{"compound": "InGa5Al2Sb8", "space_group": "Cm", "method": "rSCAN", "computed band-gap energy [eV]": 0.26}
{"compound": "Hf2Si4C3Ge3", "space_group": "P3m1", "method": "rev-vdW-DF2", "enthalpy of formation [eV per atom]": 0.18}